Computed values

formula, space group, case, theory, remark, a_iso(¹¹B) [MHz], axial part b of the boron-11 hyperfine tensor (where A∥ = a + 2b) [MHz], ¹¹B nuclear quadrupole coupling eQV_zz/h [MHz], Voronoi spin population of the atom [electrons]
h-BN, P6₃/mmc, "C_{B}–V_{B} complex, at the measured lattice, charge 0, spin 1, about Cs symmetry, nucleus: B with 3 N at 1.40 to 1.45 Å, 1.4 Å from the atom with the most spin", PBEsol on HSE06 geometries, not fully relaxed, -2.92, 3.18, 3.23, 0.010